First-principles data

the Ba3Sc2Bi4(010) surface in C2/m (4.9-Å-thick slab) was studied in PBEsol, where its specific surface energy equals 0.62 J m-2.

Within PBEsol, a neutral Co-on-Si antisite in Sr2RhCoSi2 in P-4m2 (24-atom supercell) (remark: doubtful) is found to have a net spin magnetization integrated over the cell of 2.503 Bohr magnetons.

Within r2SCAN+D3(BJ), the CdGeN2(110) surface in I-42d (3.5-Å-thick slab) is found to have a VBM depth below vacuum of 5.48 eV.

the Ga4AlN3P2(100) surface in C2 (7.7-Å-thick slab) was studied in r2SCAN (remark: doubtful: it includes the strain energy of another functional's geometry), where its specific surface energy equals 1.82 J m-2.

the Na6AsBi(11-20) surface in P-6m2 (5.2-Å-thick slab) was studied in HSE06, where its mean NN distance equals 2.966 Å, its extent of the slab's atomic coordinates along the surface normal equals 3.276 Å and its smallest interatomic separation equals 2.840 Å.

Within LDA, TiGa2F8 in C2/m is found to have a computed largest gap near EF of 2.060 eV and a computed E_LUMO − E_HOMO of 2.060 eV.

the Hf5C4N(100) surface in C2/m (18.7-Å-thick slab) was studied in r2SCAN+D3(BJ), where its WF equals 4.12 eV.

the BaCuBi(110) surface in I4_1md (6.6-Å-thick slab) was studied in LDA, where its computed lowest direct band-gap energy E_dir equals 0.700 eV.

the ZrMoN2(10-10) surface in P31m (6.0-Å-thick slab) was studied in PBEsol, where its computed band gap equals 0.00 eV.

the Al5P2AsSb2(100) surface in Imm2 (6.1-Å-thick slab) was studied in HSE06, where its specific surface energy equals 0.79 J m-2.

In2BiS in Fddd was studied in r2SCAN+rVV10, where its computed band gap equals 0.00 eV.

Within HSE06, a P-for-Te substitution (next to 1 Cu and 2 Pd) in PdCuTe4 in P2/m (1 in every 32 substituted) is found to have a density of states N(E) averaged over approximately EF ± 0.4 eV of 0.396 states/eV per atom.

Within LDA, the neutral Mg self-interstitial in cubic RbMgCl3 (40-atom cell, chemical potentials of the pure elements) (remark: doubtful: it includes the strain energy of another functional's geometry) is found to have a defect formation enthalpy ΔHf of 2.91 eV.

Within r2SCAN, the K2CdGeSe4(100) surface in I-42m (7.9-Å-thick slab) is found to have a computed band gap of 2.58 eV.

Within PBEsol, MgFeO2 in P4/mmm is found to have a V/N of 9.5 A^3/atom.

A C-for-B substitution (3-fold site) in MgCrFe2B4 in Pmmm (1 in every 16 substituted) was studied in MACE-MPA-0 (machine-learned potential), where its ΔE_sub equals 1.47 eV.

Within PBEsol, an In-for-Zn substitution in Cd2HgZnTe4 in P-42m (1 in every 4 substituted) is found to have a ΔE_sub of 0.87 eV.

Within N12, the SrMgAg2In2(11-20) surface in P-3m1 (9.4-Å-thick slab) (remark: doubtful: it includes the strain energy of another functional's geometry) is found to have a specific surface energy of 0.74 J m-2.

CdMo11Ir4 in Immm (closely spaced dopants) was studied in HSE06, where its density of states N(E) averaged over approximately EF ± 0.4 eV equals 0.777 states/eV per atom.

Within r2SCAN+rVV10, the LaNiSb(11-20) surface in P6_3/mmc (6.5-Å-thick slab) is found to have a computed lowest direct band-gap energy E_dir of 0.266 eV.

A neutral Hf vacancy (13-fold site) in ordered Hf1.5Zr0.5Rh in P4/mmm (24-atom cell, chemical potentials of the pure elements) was studied in r2SCAN+SOC (remark: doubtful: it includes the strain energy of another functional's geometry), where its defect formation enthalpy ΔHf equals 2.55 eV.

SrMgPd2 in R-3m was studied in PBEsol, where its enthalpy of formation equals -0.54 eV per atom.

Within r2SCAN+D3(BJ), a Bi-for-S substitution (site 4 of 4) in WVS2Se2 in P1 (1 in every 8 substituted) is found to have a length of lattice vector a of 3.227 Å, a b of 5.602 Å, a length of lattice vector c of 13.20 Å, an average distance from the dopant site to its 3 nearest neighbors of 2.905 Å and a relative change in mean atomic volume of 3.141 %.

La2Co2GeSi in P4mm was studied in PBEsol, where its length of lattice vector a equals 4.057 Å and its length of lattice vector c equals 7.092 Å.

Sc substituting for Ta (site 2 of 3) in TiTa5Al2C4 in P-3m1 (1 in 20) was studied in MACE-MPA-0 (machine-learned potential), where its ΔE_sub equals -0.12 eV.

La4As2TeS in Imma was studied in PET-OMAD-S (machine-learned potential), where its enthalpy of formation equals -1.61 eV per atom.

A neutral Se-on-S antisite (site 3 of 3) in Mg2Pb2S3Se in Pm (32-atom cell, from the pure elements) was studied in r2SCAN, where its defect formation enthalpy ΔHf equals 0.30 eV.

Within r2SCAN+rVV10, a Hg-for-Zn substitution in ZnBi2MnO6 in R3 (1 in every 4 substituted) is found to have a computed largest gap near EF of 1.220 eV and a computed E_LUMO − E_HOMO of 1.220 eV.

Within PBEsol, YNbN2 in Pnma is found to have a density of states N(E) averaged over approximately EF ± 0.4 eV of 0.291 states/eV per atom.

Within HSE12s, Hf3VAl2C2 in P3m1 is found to have a density of states N(E) averaged over approximately EF ± 0.4 eV of 0.343 states/eV per atom.

Within LDA, the InTaO4(100) surface in Cmmm (16.9-Å-thick slab) (remark: doubtful: it includes the strain energy of another functional's geometry) is found to have a specific surface energy of 2.41 J m-2.

Within PBEsol+DMFT, a neutral Al vacancy (site 3 of 3) in TaCo6Al5 in Cmmm (36-atom supercell) is found to have a largest lasting magnetic moment of any d shell in the paramagnetic regime of 0.246 Bohr magnetons and a max. instantaneous d moment of 1.387 Bohr magnetons.